delta1-molybdenum mononitride, dilute Cr solute
functional: DFT-r2SCAN
remark: it replaces Mo; with a chemical potential of 0.0 eV for the replaced atom
solution energy relative to the elemental solute: -0.56 eV

scheelite-type calcium molybdate in I4$_1$/a, Mo antisite on the Ca site
functional: r2SCAN with HSE06 band edges
remark: further charges may be stable
number of unpaired electrons in the +4 charge state: 0.00
number of unpaired electrons in the +3 charge state: 1
number of unpaired electrons in the +2 charge state: 2
number of unpaired electrons in the +1 charge state: 3
number of unpaired electrons in the 0 charge state: 4
number of unpaired electrons in the -1 charge state: 5

ZrSiO4 in I41/amd, Al on Si's site next to N on O's site
functional: DFT-r2SCAN
remark: the host may rearrange around Al_Si–N_O(+2)
(3+/2+) defect level above the top of the valence band: 1.21 eV
(2+/-) defect level above the top of the valence band: 1.38 eV

CaRhIn in Pnma, (001) surface, ending in Ca over Rh
functional: DFT-r2SCAN
isotropic surface stress f (tensile positive): 0.7 N/m